DFT results

1. the gas-phase silylation Rh(CH2CHCH2)3 + SiHCl3 → Rh(CH2CHCH2)2(SiCl3) + CH3CHCH2: ωB97X-D3(BJ) Rh-Si distance (new bond in the first product) 2.24 Å, Rh-Si Mayer bond order (new bond in the first product) 0.95, Hirshfeld charge on the Rh in the first product 0.23 e, H-C distance (new bond in the second product) 1.10 Å, H-C Mayer bond order (new bond in the second product) 0.96
2. gaseous Rh(SiH3)(CO), name: carbonyl(silyl)rhodium: ωB97X-D3(BJ) Rh-Si distance 2.242 Å, Rh-C distance 1.775 Å, C-Rh-Si angle 84 degrees
3. gas-phase silylation RhCp(CO)2 + SiH4 → Rh(SiH3)(CO)2 + CpH: ωB97X-D3(BJ) Rh-Si distance (new bond in the first product) 2.29 Å, Rh-Si Mayer bond order (new bond in the first product) 1.06, Hirshfeld charge on the Rh in the first product 0.07 e, H-C distance (new bond in the second product) 1.11 Å, H-C Mayer bond order (new bond in the second product) 0.92